{"compound": "CoRu7 (0001)", "space_group": "P-6m2", "method": "RPBE", "RPBE ΔE_ads(*N) [eV]": -0.95}